Simulation summary

BePdPt [P4/mmm, no. 123] | r2SCAN (remark: the magnetic order is undecided) | total magnetic moment per atom 0.0 μB per atom
gamma-MoNa2O4 | r2SCAN | total magnetic moment per atom 0.0 μB per atom
BrCdF [P4/nmm, no. 129] | r2SCAN | total magnetic moment per atom 0.0 μB per atom
CdIn7Rb [P4/mmm, no. 123] | r2SCAN+rVV10 | total magnetic moment per atom 0.0 μB per atom
BrCl2La [P21/m, no. 11] | r2SCAN+rVV10 | total magnetic moment per atom 0.0 μB per atom
BrFY [P4/nmm, no. 129] | r2SCAN+rVV10 (remark: the magnetic order is undecided) | total magnetic moment per atom 0.0 μB per atom
CdLaSbSn [P4/nmm, no. 129] | r2SCAN | total magnetic moment per atom 0.0 μB per atom
AgReO4 [I41/a] | r2SCAN+rVV10 | total magnetic moment per atom 0.0 μB per atom
Cl4SrTl2 [I4/mmm, no. 139] | r2SCAN | total magnetic moment per atom 0.0 μB per atom
Ta6NbSb [Pm-3] | r2SCAN | total magnetic moment per atom 0.0 μB per atom
Al2IrLi3 [R3m, no. 160] | r2SCAN | total magnetic moment per atom 0.0 μB per atom
AlInPt [F-43m, no. 216] | r2SCAN | total magnetic moment per atom 0.0 μB per atom
AuCuI2 [C2/m, no. 12] | r2SCAN+rVV10 | total magnetic moment per atom 0.0 μB per atom
Ca2N3Sb [C2/m, no. 12] | r2SCAN | total magnetic moment per atom 0.0 μB per atom
HgNa2Se2 [Ibam, no. 72] | r2SCAN+rVV10 | total magnetic moment per atom 0.0 μB per atom
Au2BaO5Sc2 [P4/mmm, no. 123] | r2SCAN | total magnetic moment per atom 0.0 μB per atom
InMgPtSc [F-43m, no. 216] | PBEsol | total magnetic moment per atom 0.0 μB per atom
Br2ILi3 [Cmc21, no. 36] | r2SCAN | total magnetic moment per atom 0.0 μB per atom
GeRb3S3 [C2/m, no. 12] | r2SCAN+rVV10 | total magnetic moment per atom 0.0 μB per atom
Ba2ClF4K [P4/mmm, no. 123] | r2SCAN | total magnetic moment per atom 0.0 μB per atom
2H-TaSe2 [P63/mmc] | optB86b-vdW | total magnetic moment per atom 0.0 μB per atom
AsH2IO4 [P2/c, no. 13] | r2SCAN+D4 | total magnetic moment per atom 0.0 μB per atom
ClK2LiO [P4/mmm, no. 123] | r2SCAN+rVV10 | total magnetic moment per atom 0.0 μB per atom
Cl2MgO4 [P21, no. 4] | r2SCAN+rVV10 | total magnetic moment per atom 0.0 μB per atom
Cd2InAsTe [R3m] | r2SCANh | total magnetic moment per atom 0.0 μB per atom
Ta6TiW [R3m, no. 160] | r2SCAN+rVV10 | total magnetic moment per atom 0.0 μB per atom
ThSi2-type Si2Y [I41/amd, no. 141] | r2SCAN | total magnetic moment per atom 0.0 μB per atom
Al7CoLi3Ni3 [R3m, no. 160] | PBEsol | total magnetic moment per atom 0.0 μB per atom
PPd5Y [P4/mmm, no. 123] | PBEsol | total magnetic moment per atom 0.0 μB per atom
kesterite Cu2Se4SiZn | HSE06 | total magnetic moment per atom 0.0 μB per atom
Bi2BrCl5 [C2/m, no. 12] | r2SCAN+D4 | total magnetic moment per atom 0.0 μB per atom
B2Co5Mg2Si [P4/mbm, no. 127] | r2SCAN | total magnetic moment per atom 0.0 μB per atom